Simulation summary

LN-type ZnSnO3, -2% [11-20] uniaxial strain by MACE-MPA-0 (machine-learned potential) → mean atomic volume 12 Å³ per atom